{"formula": "AlN(10-10) with each surface Al terminated by one F and each surface N by one H", "case": "etch step *AlF + *NH + HCl(g) → *AlF-Cl + *NH-H (HCl splitting its H-Cl bond over AlF and NH), 0.93 nm² surface cell", "xc": "r2SCAN+rVV10", "length of the new Al-Cl bond in the product [Å]": 2.20, "length of the new N-H bond in the product [Å]": 1.03}
{"formula": "bare alpha-Al₂O₃(0001)", "case": "etch step *AlCl + HCl(g) → *AlCl-Cl + H (on 1 O) (HCl splitting its H-Cl bond; once the site has reacted with 1 HCl), 1.37 nm² surface cell", "xc": "r2SCAN+rVV10", "length of the new Al-Cl bond in the product [Å]": 2.32}